First-principles data

MACE-MPA-0+D3(BJ) (machine-learned potential) gives Na2LiSb (space group P6_3mc) a ΔHf of -0.45 eV atom⁻¹.

GGA-PBE predicts that Sn6SiGe3 (space group Pm) (remark: doubtful: it includes the strain energy of another functional's geometry) has a ΔHf of 0.07 eV atom⁻¹.

GGA-PBEsol predicts that InGaP2 (space group P3m1) (remark: doubtful: it includes the strain energy of another functional's geometry) has a ΔHf of -0.25 eV atom⁻¹.

PET-MAD-S 1.6 (machine-learned potential) predicts that CaBi2 (space group Cmcm) has a ΔHf of -0.63 eV atom⁻¹.

MACE-MPA-0 (machine-learned potential) predicts that Cs4IrCuC4 (space group P-3m1) has a ΔHf of 0.11 eV atom⁻¹.

r²SCAN+rVV10 gives In2S3 (space group R-3c) a ΔHf of -0.83 eV atom⁻¹. Experiment gives In2S3 (I41/amd) a formation enthalpy of -355.6 kJ/mol (298 K).

GGA-PBE gives InAl4P3As2 (space group R3m) a ΔHf of -0.48 eV atom⁻¹.

r²SCAN predicts that MgSn5O6 (space group Pmm2) (remark: doubtful: it includes the strain energy of another functional's geometry) has a ΔHf of -1.54 eV atom⁻¹.